[optB88-vdW] BaGaAl [P4/nmm], (100) surface plane, film 6.7 angstroms in thickness (remark: doubtful: it includes the strain energy of another functional's geometry): surface energy = 0.7 J m-2
[HSE06] Rh2O3(II)-type ferric oxide [Pbcn], (100) surface plane, film 10.3 angstroms in thickness (remark: doubtful: it includes the strain energy of another functional's geometry): surface energy = 1.1 J m-2; vs experimental value: Fe2O3 (R-3c): mean surface energy = 1.357 J/m²
[PBEsol] TlPbBr₃ [Cmcm], (100) surface plane, film 8.7 angstroms in thickness: surface energy = 0.2 J m-2
[SevenNet-l3i5 (machine-learned potential)] ZrNiSi [P6₃mc], (11-20) surface plane, film 8.0 angstroms in thickness (remark: doubtful): surface energy = 1.8 J m-2